Formula & System & Theory & Remark & Result \\
\hline
gaseous MoCl(PMe3)2 & name: chlorobis(trimethylphosphine)molybdenum & binary-encounter-Bethe (BEB) theory on G0W0 levels//ωB97X-D3(BJ) & not checked against measurements & σ$_{max}$ (total electron-impact ionization) 40.0 Å²; electron ionization (EI) cross-section peak energy 64 eV \\
gaseous GaCl2(hmds) & name: (bis(trimethylsilyl)amido)dichlorogallium & binary-encounter-Bethe (BEB) theory on G0W0 levels//ωB97X-D3(BJ) & this method missed its lab check & σ$_{max}$ (total electron-impact ionization) 36.8 Å² \\
gaseous AlH(NCO) & name: hydrido(isocyanato)aluminium & binary-encounter-Bethe (BEB) theory on G0W0 levels//ωB97X-D3(BJ) & this method missed its lab check & σ$_{max}$ (total electron-impact ionization) 8.23 Å² \\
gaseous PMe2(SMe) & name: (methanethiolato)dimethylphosphine & binary-encounter-Bethe (BEB) theory on Hartree-Fock orbitals with an ωB97M-V threshold & this method missed its lab check & σ$_{max}$ (total electron-impact ionization) 16.2 Å² \\
gaseous VCl3(NCO) & name: trichloro(isocyanato)vanadium & binary-encounter-Bethe (BEB) theory on G0W0 levels//ωB97X-D3(BJ) & not checked against measurements & σ$_{max}$ (total electron-impact ionization) 17.6 Å²; electron ionization (EI) cross-section peak energy 78 eV \\
gaseous GeMe3(NMe2) & name: (dimethylamino)trimethylgermane & binary-encounter-Bethe (BEB) theory on G0W0 levels//ωB97X-D3(BJ) & this method missed its lab check & σ$_{max}$ (total electron-impact ionization) 22.2 Å² \\
gaseous Sn(GeH3)Cl3 & name: trichloro(germyl)tin & binary-encounter-Bethe (BEB) theory on Hartree-Fock orbitals with an ωB97M-V threshold & this method missed its lab check & σ$_{max}$ (total electron-impact ionization) 16.6 Å² \\
gaseous Al(O2CH)3 & name: tris(formato)aluminium & binary-encounter-Bethe (BEB) theory on G0W0 levels//ωB97X-D3(BJ) & this method missed its lab check & σ$_{max}$ (total electron-impact ionization) 16.8 Å² \\
gaseous LaI2 & name: lanthanum diiodide & binary-encounter-Bethe (BEB) theory on G0W0 levels//ωB97X-D3(BJ) & not checked against measurements & σ$_{max}$ (total electron-impact ionization) 19.0 Å²; electron ionization (EI) cross-section peak energy 50 eV \\
gaseous P(OMe) & name: methoxophosphorus & binary-encounter-Bethe (BEB) theory on Hartree-Fock orbitals with an ωB97M-V threshold & this method missed its lab check & σ$_{max}$ (total electron-impact ionization) 7.60 Å² \\
gaseous MgCp(NHtBu) & name: (tert-butylamido)(cyclopentadienyl)magnesium & binary-encounter-Bethe (BEB) theory on G0W0 levels//ωB97X-D3(BJ) & this method missed its lab check & σ$_{max}$ (total electron-impact ionization) 29.6 Å² \\
gaseous RuH2Cl & name: chlorodihydridoruthenium & binary-encounter-Bethe (BEB) theory on G0W0 levels//ωB97X-D3(BJ) & not checked against measurements; a species has a lower, rearranged form & σ$_{max}$ (total electron-impact ionization) 11.2 Å²; electron ionization (EI) cross-section peak energy 68 eV \\
gaseous AlH2Me & name: dihydrido(methyl)aluminium & binary-encounter-Bethe (BEB) theory on G0W0 levels//ωB97X-D3(BJ) & this method missed its lab check & σ$_{max}$ (total electron-impact ionization) 7.44 Å² \\
gaseous GeH2Ph & name: dihydrido(phenyl)germanium & binary-encounter-Bethe (BEB) theory on G0W0 levels//ωB97X-D3(BJ) & this method missed its lab check & σ$_{max}$ (total electron-impact ionization) 18.7 Å² \\
gaseous In(hmds) & name: (bis(trimethylsilyl)amido)indium & binary-encounter-Bethe (BEB) theory on G0W0 levels//ωB97X-D3(BJ) & this method missed its lab check & σ$_{max}$ (total electron-impact ionization) 33.5 Å² \\
gaseous Mg(tBu)Cl & name: (tert-butyl)chloromagnesium & binary-encounter-Bethe (BEB) theory on G0W0 levels//ωB97X-D3(BJ) & this method missed its lab check & σ$_{max}$ (total electron-impact ionization) 18.5 Å² \\